[r²SCAN+rVV10 with HSE06 band edges] vertical BiOBr/WSi2N4 heterostructure of monolayers (remark: this method failed a lab check: barrier for holes): valence band offset (WSi2N4 relative to BiOBr) = 2.28 eV
[r²SCAN+rVV10 with HSE06 band edges] ScNi2(111) deposited on CdBr2(0001) [4H polytype], coincidence cell 2 (remark: this method failed a lab check: a barrier's change between two metals on one substrate): n-type barrier height = 0.114 eV, p-type barrier height = 3.77 eV
[r²SCAN] CuInTiTe3 [P21/m, monoclinic]: modulus of rigidity (G) = 15 GPa, E-modulus = 39 GPa
[r²SCAN+rVV10] P213 RhSi(111) on P63mc ZnO(0001)B, fit 2: minimum distance across the interface d_min = 1.70 angstrom, dipole-induced potential shift at the interface = -0.221 eV
[r²SCAN+rVV10] SrTe(100) grown on BaMg2Sb2(10-11): work of interfacial separation = 0.664 J/m², minimum distance across the interface d_min = 2.89 angstrom, dipole-induced potential shift at the interface = -0.227 eV
[r²SCAN] ZrGa3 [I4/mmm, tetragonal]: calculated E_gap = 0.00 eV
[r²SCAN+rVV10] PbF2(110) grown on cubic CdSe(110): work of interfacial separation = 0.633 J/m², minimum distance across the interface d_min = 2.24 angstrom, dipole-induced potential shift at the interface = -0.931 eV
[r²SCAN+rVV10 with HSE06 band edges] GaSb(110)/MnO2(110) interface: valence band offset (GaSb relative to MnO2) = 1.41 eV, conduction band offset (GaSb relative to MnO2) = 0.254 eV
[r²SCAN] Pd3P(0 1 0) surface [Pnma, orthorhombic]: surface energy σ = 1.33 J/m²
[r²SCAN] NaSr2CuTi2Ta2O12 [P42/n]: ρ_calc = 6.49 g cm⁻³, ΔE vs. competing phases = 71 meV per atom, crystal binding energy relative to isolated atoms = 6.38 eV atom⁻¹
[HSE06 with spin–orbit coupling] In0.3125Ga0.6875N/In0.0625Al0.875Ga0.0625N on ZnO(0001): conduction band offset (In0.0625Al0.875Ga0.0625N relative to In0.3125Ga0.6875N) = 1.66 eV, calculated bandgap of In0.3125Ga0.6875N = 1.98 eV, calculated bandgap of In0.0625Al0.875Ga0.0625N = 4.35 eV
[r²SCAN with HSE06 band edges] NiGa/In2AsP(110) contact (remark: this method failed a lab check: a barrier's change between two contacts on one III–V crystal; this method failed a lab check: a barrier's change between two nitrides or other such compounds on Si or Ge): n-type barrier height = -0.0981 eV, p-type barrier height = 0.849 eV
[r²SCAN+rVV10] MgGeAs2(110) grown on Bi2Al4O9(100): work of interfacial separation = 0.786 J/m², minimum distance across the interface d_min = 1.78 angstrom, dipole-induced potential shift at the interface = 1.27 eV
[r²SCAN+rVV10] Ta2N(0001) grown on LaBr3(10-10) (remark: this method failed a lab check: work of separation): work of interfacial separation = 0.821 J/m²
[r²SCAN+rVV10] α-W(110) grown on cubic CuI(100) (remark: this method failed a lab check: work of separation): work of interfacial separation = 1.84 J/m²
[r²SCAN] ZrNi3Be2 [Cmmm, orthorhombic], partner: Mg(0001): adhesion work on the Mg(0001) surface (r2SCAN meta-GGA) = 2.38 J/m², r2SCAN wetting ratio with Mg(0001) = 1.95
[r²SCAN+rVV10] monolayer SnS2 on TaS2: unrelaxed W_sep = 0.242 J/m², interface distance d = 3.31 angstrom, contact work function = 6.13 eV, shift of the vacuum level caused by the 2D overlayer = -0.0962 eV
[r²SCAN+rVV10] TiO2(112) [I41/amd] grown on Gd3NbO7(010): work of interfacial separation = 1.47 J/m², minimum distance across the interface d_min = 1.79 angstrom, dipole-induced potential shift at the interface = 0.539 eV
[r²SCAN+rVV10 with HSE06 band edges] Cmcm TlI(010) on Pnma BaI2(001): valence band offset (TlI relative to BaI2) = 0.402 eV, conduction band offset (TlI relative to BaI2) = -1.24 eV
[r²SCAN+rVV10] Ag(111) grown on CaAl4O7(11-1): minimum distance across the interface d_min = 2.29 angstrom
[r²SCAN+rVV10] V3N2 [R-3c, rhombohedral], partner: GaN(10-10), face: (1 0 1): r2SCAN+rVV10 work of adhesion to GaN(10−10) = 2.30 J/m², W_ad/W_coh with GaN(10−10) (r²SCAN+rVV10) = 0.39, specific interfacial energy σ with the (10−10) face of GaN calculated using r2SCAN+rVV10 = 2.71 J/m²
[r²SCAN with hybrid band edges] TiZrO4/4H-SiC (remark: a learned potential made the glass; this method failed a lab check: barrier for electrons): conduction band offset (TiZrO4 relative to 4H-SiC) = -0.161 eV
[r²SCAN with HSE06 band edges] TiAl/ZnS(001) contact (remark: this method failed a lab check: a barrier's change between two contacts on one III–V crystal; this method failed a lab check: a barrier's change between two nitrides or other such compounds on Si or Ge): n-type barrier height = 0.916 eV, p-type barrier height = 2.44 eV
[r²SCAN+rVV10] Ti2N(210) grown on cubic ZnS(110): minimum distance across the interface d_min = 2.36 angstrom, dipole-induced potential shift at the interface = -0.802 eV
[r²SCAN+rVV10] Au(111)/TeO2(101) (paratellurite type) interface: interface spacing = 2.56 angstrom
[r²SCAN+rVV10] TiB2(0001) grown on WB2(0001): work of interfacial separation = 8.44 J/m², minimum distance across the interface d_min = 2.36 angstrom, work function difference (TiB2 minus WB2) = 1.36 eV
[HSE06 with spin–orbit coupling] InGaAs (56.25% In)/In0.4375Al0.4375Ga0.125As0.3125P0.6875 heterojunction, strained to InP (001): valence band offset (In0.5625Ga0.4375As relative to In0.4375Al0.4375Ga0.125As0.3125P0.6875) = 0.375 eV, calculated bandgap of In0.5625Ga0.4375As = 0.601 eV
[r²SCAN+rVV10 with HSE06 band edges] MgCl2(0001)/ZnGeN2(100) interface: valence band offset (MgCl2 relative to ZnGeN2) = -2.39 eV, conduction band offset (MgCl2 relative to ZnGeN2) = 1.35 eV
[r²SCAN+rVV10 with HSE06 band edges] Fm-3m Li2Te(110) on P-4m2 CdZnTe2(100) [zincblende (110)]: valence band offset (Li2Te relative to CdZnTe2) = -0.484 eV, conduction band offset (Li2Te relative to CdZnTe2) = 0.907 eV
[r²SCAN+rVV10 with HSE06 band edges] Ag(111) deposited on SiO2(101) [P41212] (remark: this method failed a lab check: a barrier's change between two metals on one substrate): n-type barrier height = 3.49 eV, p-type barrier height = 4.06 eV; vs observed: Ag on SiO2: Schottky barrier for electrons = 4.2 eV (metal Fermi level to SiO2 conduction band edge, MOS structure)
[r²SCAN+rVV10] Hf(0001) grown on PdGe(111): work of interfacial separation = 3.73 J/m², minimum distance across the interface d_min = 2.66 angstrom, work function difference (Hf minus PdGe) = -0.0592 eV
[r²SCAN+rVV10 with HSE06 band edges] PdSe2 monolayer/PdTe2 (remark: this method failed a lab check: a barrier's change between two contacts, against spectra): n-type barrier height = 1.00 eV, p-type barrier height = 1.24 eV